Simulation summary

## WC-type NbN, ε<sub>biax</sub> = -1% in the (10-10) plane
HSE06 hybrid DFT results
calculated electronic band gap: 0.00 eV
experiment: unstrained NbN (phase not stated): band gap = 0 eV (a metal, no gap)

## In3GaP2Sb2 (space group C2), +2% biaxial strain in the (100) plane
GW (G₀W₀@r2SCAN) results
calculated electronic band gap: 0.60 eV

## wurtzite InSb (space group No. 186), shear strain of +5.4% between the [1-100] and [0001] directions
HSE06 hybrid DFT results
remark: doubtful: the gap is so narrow that the bands may be crossed or inverted
calculated electronic band gap: 0.13 eV
experiment: unstrained InSb (ZnS type, F-43m): band gap = 0.17 eV (298 K)

## ZnAg<sub>2</sub>I<sub>4</sub> (space group No. 82)
MN15-L results
calculated electronic band gap: 2.40 eV